Calculated properties

Formula; Symmetry; Functional; Result; measured
Zr2CrIn; P4/mmm; r²SCAN+SOC; "magnetic anisotropy energy density 0.17 MJ/m³; magnetocrystalline energy 0.083 meV per magnetic atom"; -
V3WFe2; P4/mmm; r²SCAN+SOC; "magnetic anisotropy energy density -0.33 MJ/m³; magnetocrystalline energy -0.033 meV per magnetic atom"; -
Mn4FeGe3; P-31m; r²SCAN+SOC; "magnetic anisotropy energy density 0.25 MJ/m³; magnetocrystalline energy 0.034 meV per magnetic atom; anisotropy field Ba 0.39 T; magnetic hardness parameter κ 0.35; theoretical (BH)_max 370 kJ/m³"; -
MnNi3; R-3m; r²SCAN+SOC; "magnetic anisotropy energy density 0.46 MJ/m³; anisotropy field Ba 0.78 T"; MnNi3 (L1_2, Pm-3m): magnetic anisotropy constant = 0.03 MJ/m³
BaCaNi3; P3m1; r²SCAN+SOC; "magnetic anisotropy energy density 0.040 MJ/m³; magnetocrystalline energy 0.015 meV per magnetic atom"; -
Mn2RhTe6; P-31m; r²SCAN+SOC; "magnetic anisotropy energy density 1.37 MJ/m³; magnetocrystalline energy 0.99 meV per magnetic atom"; -
TlMnScF6; P312; r²SCAN+SOC; "magnetic anisotropy energy density -0.0017 MJ/m³; magnetocrystalline energy -0.0016 meV per magnetic atom"; -
Fe2ZnGa; P4/mmm; r²SCAN+SOC; "magnetic anisotropy energy density -0.66 MJ/m³; magnetocrystalline energy -0.10 meV per magnetic atom"; -
FePt8Al2; C2/m; r²SCAN+SOC; "magnetic anisotropy energy density 0.84 MJ/m³; magnetocrystalline energy 0.85 meV per magnetic atom; anisotropy field Ba 7.2 T; magnetic hardness parameter κ 3.49; theoretical (BH)_max 17 kJ/m³"; -
PbFeF5; C2/c; r²SCAN+SOC; "magnetic anisotropy energy density 0.0027 MJ/m³; magnetocrystalline energy 0.0019 meV per magnetic atom"; -
ScAlCr2S6; R3; r²SCAN+SOC; "magnetic anisotropy energy density -0.0098 MJ/m³; magnetocrystalline energy -0.0055 meV per magnetic atom"; -
CsMnFeCl6; P312; r²SCAN+SOC; "magnetic anisotropy energy density 0.041 MJ/m³; magnetocrystalline energy 0.035 meV per magnetic atom"; -
V3Pd2; I4/mmm; r²SCAN+SOC; "magnetic anisotropy energy density 0.22 MJ/m³; magnetocrystalline energy 0.048 meV per magnetic atom"; -
zirconium cobalt (ZrCo); Pnma; r²SCAN+SOC; "magnetic anisotropy energy density 0.023 MJ/m³; magnetocrystalline energy 0.0046 meV per magnetic atom"; -
Ba2MnSe3; Cmcm; r²SCAN+SOC; "magnetic anisotropy energy density 0.019 MJ/m³; magnetocrystalline energy 0.023 meV per magnetic atom"; -
NaVF4; P21/c; r²SCAN+SOC; "magnetic anisotropy energy density 0.013 MJ/m³; magnetocrystalline energy 0.0063 meV per magnetic atom"; -
GdOAt; P4/nmm; r²SCAN+SOC; "magnetic anisotropy energy density -0.41 MJ/m³; magnetocrystalline energy -0.19 meV per magnetic atom"; -
Cs2InCrF6; Fm-3m; r²SCAN+SOC; "magnetic anisotropy energy density -0.012 MJ/m³; magnetocrystalline energy -0.014 meV per magnetic atom"; -
Mg4NiPt5; P4/mmm; r²SCAN+SOC; "magnetic anisotropy energy density -1.51 MJ/m³; magnetocrystalline energy -1.4 meV per magnetic atom"; -
Ni6ZnGe; P-6m2; r²SCAN+SOC; "magnetic anisotropy energy density 0.30 MJ/m³; magnetocrystalline energy 0.027 meV per magnetic atom"; -
La2Ni9Sb; Cmmm; r²SCAN+SOC; "magnetic anisotropy energy density 0.19 MJ/m³; magnetocrystalline energy 0.069 meV per magnetic atom"; -
Fe5Co6Ir; Cmmm; r²SCAN+SOC; "magnetic anisotropy energy density 0.022 MJ/m³; magnetocrystalline energy 0.0018 meV per magnetic atom"; -
Ni4CuAl; P-1; r²SCAN+SOC; "magnetic anisotropy energy density 0.12 MJ/m³; magnetocrystalline energy 0.016 meV per magnetic atom; anisotropy field Ba 1.4 T; magnetic hardness parameter κ 1.85; theoretical (BH)_max 9 kJ/m³"; -
Y2FeCo2; Immm; r²SCAN+SOC; "magnetic anisotropy energy density 1.06 MJ/m³; magnetocrystalline energy 0.20 meV per magnetic atom"; -
WFeNiIr; I-4m2; r²SCAN+SOC; "magnetic anisotropy energy density 5.74 MJ/m³; magnetocrystalline energy 1.9 meV per magnetic atom; anisotropy field Ba 24 T; magnetic hardness parameter κ 4.46; theoretical (BH)_max 72 kJ/m³"; -
TiTa4Fe5; P4/mmm; r²SCAN+SOC; "magnetic anisotropy energy density 0.039 MJ/m³; magnetocrystalline energy 0.0069 meV per magnetic atom"; -
WFe2Ni9; P4/mmm; r²SCAN+SOC; "magnetic anisotropy energy density -0.96 MJ/m³; magnetocrystalline energy -0.13 meV per magnetic atom"; -
NiPt9Al2; P4/mmm; r²SCAN+SOC; "magnetic anisotropy energy density 0.72 MJ/m³; magnetocrystalline energy 0.79 meV per magnetic atom"; -
SrCrRhP2; I-4m2; r²SCAN+SOC; "magnetic anisotropy energy density -0.042 MJ/m³; magnetocrystalline energy -0.025 meV per magnetic atom"; -
Ni12ZnSn3; P4/mmm; r²SCAN+SOC; "magnetic anisotropy energy density -0.0004 MJ/m³; magnetocrystalline energy -0.0001 meV per magnetic atom"; -
ScMn3Si2; P6/mmm; r²SCAN+SOC; "magnetic anisotropy energy density 0.24 MJ/m³; magnetocrystalline energy 0.045 meV per magnetic atom"; -
Ti2Fe4Ga3; P-3m1; r²SCAN+SOC; "magnetic anisotropy energy density 0.25 MJ/m³; magnetocrystalline energy 0.045 meV per magnetic atom"; -